First-principles data

With DFT (PBE), we obtain for Si3GeSn2 (P3m1) a density of states N(E) averaged over approximately E_F ± 0.4 eV of 0.050 states/eV per atom.
Calculations on SrAlSn (P6_3/mmc) with DFT (PBEsol) yield a density of states N(E) averaged over approximately E_F ± 0.4 eV of 0.211 states/eV per atom.
Calculations on As(Se) (site 1 of 3) in NbMoSe3Te (P3m1) (1/12 substitution) with rev-vdW-DF2 (remark: doubtful: the cells may differ in a second way, such as a distortion that only some of them made, so their differences needn't come from the stated change) yield a density of states N(E) averaged over approximately E_F ± 0.4 eV of 0.597 states/eV per atom.
Calculations on Sb(S) in NbWS2Se2 (P-6m2) (doped with 12.5% antimony) with r2SCAN+D3(BJ) yield a density of states N(E) averaged over approximately E_F ± 0.4 eV of 0.377 states/eV per atom.
With DFT (PBE), we obtain for body-centered cubic K a density of states N(E) averaged over approximately E_F ± 0.4 eV of 0.673 states/eV per atom, a G_H of 2.83 GPa, an E_Hill of 7.48 GPa, an elastic stiffness constant C11 of 9.20 GPa, an elastic stiffness constant C12 of 5.91 GPa and an elastic stiffness constant C44 of 4.07 GPa. Experimentally, it has a shear modulus of 1.3 GPa (bcc), a Young's modulus of 3.5 GPa, a C11 of 3.71 GPa (single crystal, 298 K), a C12 of 3.14 GPa (cubic, single crystal, 295 K) and a C44 of 1.9 GPa (300 K).
With DFT (PBEsol), we obtain for C(B) in Nb3B2 (P4/mbm) (1/12 substitution) a density of states N(E) averaged over approximately E_F ± 0.4 eV of 0.304 states/eV per atom.
With PBE+D3(BJ), we obtain for TiMoS2Se2 (P3m1) a density of states N(E) averaged over approximately E_F ± 0.4 eV of 0.292 states/eV per atom.
With rSCAN, we obtain for S(N) in Ga2NP (R3m) (1/7 substitution) a density of states N(E) averaged over approximately E_F ± 0.4 eV of 0.095 states/eV per atom.